RbAg2VSe3S (space group P1) / r2SCAN meta-GGA / total magnetic moment per atom: 0.0 μ_B/atom
Ca2SnGeTe4 (space group R3m) / r2SCAN+rVV10 / total magnetic moment per atom: 0.0 μ_B/atom
Ti12Co14Al33 (space group P4/mmm) / r2SCAN meta-GGA / total magnetic moment per atom: 0.1 μ_B/atom
NiOsIr (space group Imm2) / r2SCAN meta-GGA / total magnetic moment per atom: 0.0 μ_B/atom
CaZnF4 (space group I41/a) / r2SCAN meta-GGA / total magnetic moment per atom: 0.0 μ_B/atom
TlVO3 (space group P2_1/m) / r2SCAN+U+rVV10 / total magnetic moment per atom: 0.0 μ_B/atom
KSnSbO3 (space group P213) / r2SCAN meta-GGA / total magnetic moment per atom: 0.0 μ_B/atom
AgBr (space group Cmcm) / rev-vdW-DF2 / total magnetic moment per atom: 0.0 μ_B/atom
HfZr3Pd2 (space group P4mm) / r2SCAN meta-GGA / total magnetic moment per atom: 0.0 μ_B/atom
KIn3Cl4 (space group R3m) / r2SCAN+rVV10 / total magnetic moment per atom: 0.0 μ_B/atom
ThTe2 (space group Pnma) / r2SCAN+rVV10 / total magnetic moment per atom: 0.0 μ_B/atom
ZnSbO3F (space group Immm) / r2SCAN+rVV10 / total magnetic moment per atom: 0.0 μ_B/atom
Zr7WN8 (space group Fm-3m) / r2SCAN meta-GGA / total magnetic moment per atom: 0.0 μ_B/atom
TiCoB3 (space group Cmcm) / r2SCAN meta-GGA / total magnetic moment per atom: 0.0 μ_B/atom
Ni2ZnGe (space group Fm-3m) / DFT (PBEsol) / total magnetic moment per atom: 0.0 μ_B/atom
CdPd2Te6 (space group Pbca) / r2SCAN+rVV10 / total magnetic moment per atom: 0.0 μ_B/atom